Q: What does r2SCAN meta-GGA give for disodium disilicate (Na2Si2O5) in I-4, #82?
A: The net moment is 0.00 μB per atom.

Q: What does derived from HSE06, and from the study of self-trapping (r2SCAN, with the carrier's self-interaction removed), with any spin-orbit correction give for Li2Sr3O8 in C2/m, #12?
A: The calculated band gap, with any spin-orbit shift, less the depth of the self-trapped hole's level is 1.99 eV.